Calculated properties

Compound; Symmetry; Case; Functional; Net magnetic moment [μB/atom]
rutile VO2; P4_2/mnm; under uniaxial strain of +2.4% in the [110] direction; SCAN; 0.33